Simulation summary

zinc-blende cadmium telluride (#216), complex formed by a Te vacancy and a Te vacancy, charge +2, atom: Cd with 1 Cd at 2.76 Å and 2 Te at 3.01 Å, part of the defect
functional: r²SCAN ΔSCF
remark: such values missed their lab check, which had only other elements
Cd 3d core-level shift relative to the perfect crystal: 0.28 eV
initial-state Cd 3d binding-energy shift with respect to the pristine crystal: 0.18 eV
final-state contribution to the Cd 3d core-level shift relative to the perfect crystal: 0.10 eV

Si-C bond-breaking step in wet etching of low-k SiCOH (modeled by the Si(OH)3-CH3 cluster) by HF in water, 6 added explicit waters, c(etchant) = 1 mol/L, along the associative path
functional: PBE0-D3(BJ)/SMD//B3LYP-D4
remark: this method missed its lab check; the change with temperature is unreliable
log10 k (Eyring, per bond, k in s⁻¹, 80 °C, 1 M etchant): -13.6

silicon-I, complex formed by S on a lattice site and S on a lattice site, charge +1, spin 1/2, about D3d symmetry, nucleus: Si with 4 Si at 2.35 to 2.36 Å, 4.47 Å from the atom with the most spin, mean of 6 alike
functional: r²SCAN on HSE06 geometries
remark: probably depends on the cell's size; sensitive to the k-mesh
local spin population from Voronoi analysis: 0.002 electrons

wurtzite gallium nitride, complex formed by a Fe atom occupying a Ga lattice site and Be in an interstitial position, charge +2, spin 5/2, about Cs symmetry, nucleus: Ga with 4 N at 1.94 to 1.96 Å, 3.19 Å from the atom with the most spin, mean of 2 alike
functional: r²SCAN on HSE06 geometries
⁶⁹Ga quadrupole coupling constant: 5.58 MHz
local spin population from Voronoi analysis: 0.011 electrons

hydroxylated ZrO2(-111) (monoclinic) bearing 2.3 terminal OH/nm², 2.3 bridging OH/nm² and 2.3 H2O/nm², etch step *Zr + *OH + HF(g) + NH3(g) → *Zr-F + H2O(g) + NH3(g) (HF turning OH into H2O, with NH3 as the proton's relay), 1.33 nm² supercell
functional: r²SCAN+rVV10
remark: not checked against measurements; a better way to the gas may need less; a higher saddle may lie on the way; the saddle covers only a later part of the step
ΔE_overall (maximum of later-state minus earlier-state energy, incl. desorption): 1.93 eV

F-terminated m-HfO2(-111) (18.3 F nm⁻²), C atom (bonded to 2 H, C and S) of intact adsorbed BuSH, areal coverage of 0.76 per square nanometer
functional: PBEsol ΔSCF on r²SCAN+rVV10 geometries
remark: its lab check passed, but had no case like this; the surface is metastable, as it has a lower form; a bond of the surface opens
C 1s BE (vs. E_vac of the adsorbate-free surface, one-point calibration to experiment): 291.23 eV

O vacancy near the HfO2/Ga-terminated GaAs(001) interface, 0.1 Å into the GaAs from interface 1, the upper cation-terminated (001) face of GaAs against HfO2, total charge +1, reaction: H in the O vacancy → the vacancy + H on a nearby anion
functional: HSE06 + transition-state theory with a kT/h prefactor
remark: one path at one site in one model; not checked against measurements
common logarithm of the forward rate coefficient in s⁻¹, with zero-point correction, at 125 °C: -5.5
common logarithm of the forward rate coefficient in s⁻¹, with zero-point correction, at 400 °C: 2.2
log10 kr (s⁻¹, ZPE-corrected, T = 125 °C): 0.1
log10 kr (s⁻¹, ZPE-corrected, T = 400 °C): 5.5

defective α-AlF3(01-12) surface with one AlF3 added as an ad-unit, reaction Al(acnac)* + F* + Hacnac(g) → Al(acnac)2* + HF(g) (acnac = 4-iminopent-2-en-2-olate) at the added Al atom (originally bonded to 5 F), surface unit cell of 1.92 nm²
functional: HSE06-D3(BJ)//r²SCAN+rVV10
remark: not checked against measurements; a state may be metastable
reaction energy ΔE for taking up the ligand: -0.61 eV

tetragonal strontium titanate (#140), complex formed by a Mg atom occupying a Ti lattice site and H in an interstitial position, charge 0, spin 1/2, about C1 symmetry, nucleus: Mg with 6 O at 1.96 to 2.09 Å and 1 H at 2.00 Å, part of the defect, 2.05 Å from the atom with the most spin
functional: PBEsol on HSE06 geometries
remark: this charge is never the stable one; some of the distortion may be the host's own
e²qQ/h for ²⁵Mg: -0.67 MHz
local spin population from Voronoi analysis: -0.003 electrons

amorphous HfO2 with one added Ag atom, net charge -1, Fermi energy at midgap, cell average over ground-state sites
functional: PBEsol on r²SCAN geometries
remark: not checked against measurements; a learned potential made the glass; an electronic state is unsure; the glass settled further in some cells
incorporation energy with respect to bulk Ag: 2.88 eV
solution energy relative to an isolated Ag atom: -0.20 eV

bare Ta(110) surface, surface Ta atom (bonded to 10 Ta, and to 2 Cl of the adsorbate; 0.2 Å above the adsorbate-free surface's top heavy atom; one of 2 alike) beside the adsorbed product of the step TiCl3* → TiCl2* + Cl* (earlier: TiCl4 dissociates at its bond to Cl), areal coverage of 0.81 per square nanometer
functional: r²SCAN+rVV10
remark: may be in another magnetic state; the product may have lower forms
shortest Ta-Ta bond distance: 2.87 angstrom
length of the longest tantalum–tantalum bond: 3.35 angstrom
minimum Ta–Cl bond distance to the adsorbed species: 2.70 angstrom
maximum Ta–Cl bond distance to the adsorbate: 2.77 angstrom

bare Pt(111) surface, C atom (in C3H9Si; bonded to 3 H and Si; one of 3 alike) of the adsorbed product of the step SiHMe3 → SiMe3* + H*, areal coverage of 0.94 per square nanometer
functional: PBEsol ΔSCF on r²SCAN+rVV10 geometries
remark: not checked against measurements; the program warned about the relaxation's electronic state; the product may have lower forms
core-level C 1s binding-energy shift (relative to C bonded to 3 H and Si in gaseous SiHMe3, after adding the adsorbate-free surface's work function): -1.26 eV

HZO (#7), N atom occupying an O lattice site, 1Hf+2Zr-coordinated O site (mean 2.11 Å), net spin polarization 0 μB in the +3 charge state and 1 μB in the +2 charge state, +2 state taken in its metastable configuration
functional: HSE06 + one-dimensional multiphonon theory
remark: it has rearranged away from the named sites; a lower electronic state was found; the carrier changes its orbital on the way; one vibration describes it poorly; the host also self-traps holes; such values missed their lab check badly, and real capture can be far faster
direct MPE hole capture cross section at 300 K (initial charge +2): 8.4e-20 cm²
direct MPE hole capture cross section at 150 K (initial charge +2): 6.1e-22 cm²
direct MPE hole capture cross section at 450 K (initial charge +2): 8.9e-19 cm²
direct multiphonon hole capture coefficient at 300 K for the defect in charge state +2: 6.2e-13 cm³/s
activation energy of the hole capture cross section near 300 K for charge state +2: 0.17 eV

3-atom rhenium cluster supported on clean CoSi2(111) with Si-Co-Si trilayer termination
functional: r²SCAN+rVV10
remark: this method missed its lab check; reactions weren't searched for, so a lower one may exist
energy of the surface-bond-breaking configuration relative to the lowest-energy intact configuration: -2.52 eV

SiH3SiH2 adsorbed on Rh(111) precovered with 9.9 F per nm², 1.01 nm² cell
functional: rev-vdW-DF2
remark: this method missed its lab check on clean surfaces
formation energy referenced to gas-phase SiH4 and H2: -2.30 eV

a-InGaZnO (In:Ga:Zn = 2:1:3), O atom (bonded to 2 Ga and 1 Zn at 1.86 to 1.93 Å), quenched, defect-free, sample ID 4
functional: r2SCAN
remark: such values missed their lab check; a learned potential made the glass
NQCC C_Q for ¹⁷O: 5.70 MHz
quadrupole asymmetry parameter η: 0.73